- orthorhombic hafnium(IV) oxide (HfO2) in #29, C_O–C_O complex, charge +1, spin 1/2, on the O site with 4 Hf at a mean 2.18 Å and the O site with 4 Hf at a mean 2.18 Å, about C1 symmetry, nucleus: Hf with 5 O at 2.03 to 2.22 Å and 2 C at 2.23 to 2.26 Å, 2.23 Å from the atom with the most spin: DD-PBE0 on HSE06 geometries (remark: hardly checked against measurements for such a metal; the electron may be partly the host's own; the orbital term is left out, and may be large; the isotropic part lacks core polarization) ¹⁷⁷Hf isotropic hyperfine parameter a_iso -25.5 MHz, ¹⁷⁷Hf anisotropic hyperfine parameter b (A∥ = a + 2b) 9.53 MHz